Calculated properties

[PBEsol on r²SCAN geometries] RuSi (Pm-3m, cubic), Os_{Ru} (remark: not checked against measurements): solution energy (against bulk Os and bulk Ru) = 0.62 eV
[r2SCAN] GaN, Tc atom occupying a Ga lattice site, charge 0, atom: N with 3 Ga at 1.94 to 1.95 Å and 1 Tc at 2.00 Å, 2.0 Å from the defect: Bader charge of N (ground state) = -1.50 e, change in the Bader charge of N (from the perfect crystal) = 0.11 e
[HSE06 on r²SCAN+rVV10 geometries] Ca-Hf co-doped wurtzite Al0.67Sc0.33N with 4.17% Ca and 4.17% Hf on the cation sites, stress-free, one Al28Sc16Hf2Ca2N48 SQS, most favourable unconstrained ferroelectric reversal path identified in a cell of 48 f.u.: theoretical band gap (at the transition state) = 2.5 eV
[r²SCAN+rVV10] hydroxylated α-Al2O3(0001), with 15.3 bridging OH per nm², reaction O-H* + B(OiPr)3 → O-B(OiPr)2* + iPrOH (first ligand exchange), lateral cell size 1.37 nm² (remark: this method missed its lab check on barriers; a higher saddle may lie on the way; a lower path may exist): activation barrier (from the adsorbed state) = 1.42 eV, transition-state energy (relative to the separated reactants) = 0.43 eV, reverse barrier (from the adsorbed products) = 1.31 eV, overall barrier (largest rise from any state to a later one, desorption included) = 1.42 eV
[r2SCAN] Al2Pt (Fm-3m, cubic), fluorite phase, constant 2 GPa hydrostatic tensile prestress, uniaxial tension along [111] with all other stresses relaxed, stress and strain measured from the prestressed state (remark: past the first instability in r2SCAN): strain enthalpy (at 17.5% tensile strain) = 155.4 meV/atom, strain enthalpy (at 20% tensile strain) = 191.3 meV/atom, strain enthalpy (at 22.5% tensile strain) = 227.7 meV/atom, strain enthalpy (at 25% tensile strain) = 265.2 meV/atom, strain enthalpy (at 27.5% tensile strain) = 303.5 meV/atom, strain enthalpy (at 30% tensile strain) = 342.1 meV/atom
[r²SCAN-D4/SMD//B3LYP-D4] attack of H3PO4(aq) that breaks the Si–N bond of SiF3-N(SiH3)2 (a cluster representing silicon nitride), associative attack at 1 molar etchant, with 6 more water molecules included explicitly (remark: this method missed its lab check; ωB97M-V's Si-N barriers are far below those from measured etch rates): Gibbs energy barrier at 25 °C (largest rise from the reactants or any minimum reached first) = 33.2 kJ/mol, log10 of the Eyring rate per bond in s⁻¹ (25 °C, 1 mol/L of etchant) = 7.0
[rev-vdW-DF2] SiH2Cl2 adsorbed on Co/Si-terminated CoSi(100) precovered with 13.7 Si per nm², 1.17 nm² cell: Cl-Si bond length within the adsorbate = 2.06 Å, Si-H bond length within the adsorbate = 1.48 Å
[r²SCAN+rVV10] ZnF2(110) slab, ligand transfer F* + AlCl(CH3)2 → CH3* + AlFCl(CH3), which hands CH3 to a top Zn atom (originally bonded to 5 F; already with 1 CH3 in place of as many F), A = 1.65 nm² per surface cell: C-Zn distance at the transition state (a bond that the reaction forms) = 2.04 Å, Al-F distance at the transition state (a bond that the reaction forms) = 1.85 Å, Al-C distance at the transition state (a bond that the reaction breaks) = 2.37 Å, lower bound on the transition state's imaginary frequency = 44 cm-1
[HSE06] monoclinic HfO2 (P21/c), Nb on Hf's site next to a vacancy of O, charge -3, spin 1, on the O site with 3 Hf at a mean 2.08 Å, about C1 symmetry, nucleus: Nb with 4 O at 2.10 to 2.24 Å and 1 Hf at 2.78 Å, part of the defect and with the most spin (remark: transition-metal guests' couplings missed their lab check; the ground state is unsure; much of the isotropic part may be the PAW potential's error; the PAW potential put a test molecule's isotropic part far off; the orbital term is left out, and may be large): principal ⁹³Nb hyperfine value (smallest in size) = -5.08 MHz, principal ⁹³Nb hyperfine value (middle in size) = -47.5 MHz, principal ⁹³Nb hyperfine value (largest in size) = -87.7 MHz, core-polarization part of the isotropic ⁹³Nb hyperfine coupling = -35.8 MHz
[HSE06] bixbyite Y2O3, Al_{Y}-Ge_{Y} complex, ground-state structure at each charge state q (remark: not checked against measurements): change in formation energy at a hydrostatic volume change of -1.5% (charge +1, Fermi level at the valence band top) = -334 meV, change in formation energy at a hydrostatic volume change of +1.5% (charge +1, Fermi level at the valence band top) = 306 meV, change in formation energy at -2% biaxial strain in the (001) plane in the most favourable orientation (charge +1, Fermi level at the valence band top) = -618 meV, change in formation energy at +2% biaxial strain in the (001) plane in the most favourable orientation (charge +1, Fermi level at the valence band top) = 329 meV, change in formation energy at -1% strain under uniaxial stress along [110] in the most favourable orientation (charge +1, Fermi level at the valence band top) = -175 meV, change in formation energy at +1% strain under uniaxial stress along [110] in the most favourable orientation (charge +1, Fermi level at the valence band top) = 32 meV
[r2SCAN] amorphous oxide with a metal composition of In:Ga:Zn = 1:4:1, Ga atom (neighbours O at 1.79, 1.80, 1.89 and 1.91 Å; nearest metal In at 2.80 Å; 2.71 Å from the defect) at an O vacancy (charge +2; the missing O was bonded to 3 Ga; nearest metals Ga at 2.4 Å, Ga at 2.7 Å, Ga at 2.9 Å, Ga at 3.3 Å and Ga at 3.5 Å) (remark: not checked against measurements; a learned potential made the glass; without the cell's charged background, about 0.2 eV higher per unit of positive charge; with the core hole its sign may differ): initial-state Ga 1s binding-energy shift (relative to its element's mean in the defect-free film) = 0.37 eV, initial-state Ga 1s binding-energy shift (relative to the same atom without the defect) = 0.37 eV
[r²SCAN+rVV10] rhombohedral Bi2Te3 (R-3m, rhombohedral), Pd_{Bi} (remark: this charge state isn't settled): distance from the Pd atom to its nearest neighbour, Te (charge +1) = 2.73 Å, displacement of the Pd atom from the lattice site (charge +1) = 0.34 Å, distance from the Pd atom to its nearest neighbour, Te (charge -1) = 2.68 Å, displacement of the Pd atom from the lattice site (charge -1) = 0.27 Å
[binary-encounter-Bethe (BEB) theory on G0W0 levels//ωB97X-D3(BJ)] gaseous ZrF4(NHMe2), name: (dimethylamine)tetrafluorozirconium (remark: not checked against measurements): total electron-impact ionization cross section at 100 eV = 16.4 Å², total electron-impact ionization cross section at 200 eV = 14.4 Å², total electron-impact ionization cross section at 500 eV = 9.09 Å², total electron-impact ionization cross section at 1000 eV = 5.69 Å²
[PBE0-D3(BJ)/SMD//B3LYP-D4] the aqueous oxidation of the Ge-Si bond of GeH(SiH3)2-SiH3 (a cluster model of SiGe) by peracetic acid with HF, 3 further explicit waters, etchant at 1 mol/L, its parts already together, one-step oxidation (remark: this method missed its lab check): Gibbs energy of the reactant complex relative to the separated reactants (25 °C) = 24.5 kJ/mol, Gibbs energy of the transition state relative to the separated reactants (Ge-O forms, Si-O forms, Ge-Si breaks, O-O breaks and 4 H transfers, 25 °C) = 103.7 kJ/mol, Gibbs energy of the product complex relative to the separated reactants (25 °C) = -378.0 kJ/mol
[rev-vdW-DF2] interstitial H in the subsurface of Si/Ti-terminated Ti5Si3(0001), weakest-bound H at 10.4 atoms/nm² (5/cell), most stable site at 2.15–4.3 Å depth, others still adsorbed (remark: this method missed its lab check on pure metals): energy relative to H on the surface = -0.46 eV
[HSE06] 4H-SiC (P63mc), As on Si's site next to Cl on C's site, 4H polytype, charge +1, spin 1/2, on the hexagonal site of C and the hexagonal site of Si, about Cs symmetry, nucleus: C with 4 Si at 1.83 to 1.90 Å, 1.83 Å from the atom with the most spin: principal ¹³C hyperfine value (smallest in size) = 26.6 MHz, principal ¹³C hyperfine value (middle in size) = 26.8 MHz, principal ¹³C hyperfine value (largest in size) = 30.9 MHz, core-polarization part of the isotropic ¹³C hyperfine coupling = 0.48 MHz